| crystal | space group | case | theory | result |
|---|---|---|---|---|
| BaBe2N2 | I4/mcm | - | PBE | net magnetization 0.00 μ_B/atom |
| CeIrCd₂ | Cmcm | - | r2SCAN | net magnetization 0.00 μ_B/atom |
| K2NiF4-type K₂MnF₄ | - | - | HSE06 | formation energy from the elements -2.90 eV/atom |
| Na5Cr3F14 | P21/c | - | r2SCAN+U | theoretical density 3.30 g/cm^3; E_compound − E_competing phases 6 meV/atom |
| Li₅OCl₃ | P4/nmm | spin-unpolarized | r2SCAN | theoretical density 2.06 g/cm^3; atomisation energy per atom 3.65 eV/atom |
| K₂MnWO₅ | P4mm | - | r2SCAN+U | maximum on-site magnetic moment 4.04 μ_B; magnetization 0.00 T; energy advantage of parallel spin alignment over the best alternative arrangement -18 meV per magnetic atom |
| LiMoN₂ | R3m | - | r2SCAN+rVV10 | theoretical density 5.70 g/cm^3; atomisation energy per atom 4.98 eV/atom; DOS at the Fermi level 0.59 per eV per atom |
| LiYSn | P6₃mc | - | r2SCAN | theoretical density 5.11 g/cm^3; E_compound − E_competing phases 8 meV/atom; atomisation energy per atom 3.75 eV/atom; DOS at the Fermi level 0.18 per eV per atom |
| Eu₂BrClF₂ | P2₁/m | - | r2SCAN | theoretical density 6.02 g/cm^3; E_compound − E_competing phases 53 meV/atom; atomisation energy per atom 4.80 eV/atom |
| Mn2PdGe | P4/mmm | - | r2SCAN | spin polarisation of the current along its most favourable direction 0.0 %; maximal altermagnetic spin-splitting energy 0.00 eV; avg. altermagnetic splitting ΔE_avg 0.000 eV; altermagnetic (AM) stabilisation energy ΔE = min(E_non-AM) − min(EAM) -21.6 meV per magnetic atom |
| LiNd₂HO₃ | Immm | - | r2SCAN | formation energy from the elements -2.75 eV/atom |
| YMn₂CP | Cmcm | - | r2SCAN | theoretical density 5.74 g/cm^3; E_compound − E_competing phases 67 meV/atom; atomisation energy per atom 5.04 eV/atom; DOS at the Fermi level 0.20 per eV per atom |
| AgLaO2 | R-3m | - | PBE | V/N 19.7 Å^3/atom |
| Ca₄NH₅ | Immm | - | r2SCAN | calculated minimum direct band gap 1.81 eV |
| Sc₂FeRh₄SiB₂ | P4/mbm | - | r2SCAN | calculated Eg 0.00 eV |
| Hg₂SnS₄ | I4̄ | - | r2SCAN+rVV10 | formation energy from the elements -0.31 eV/atom |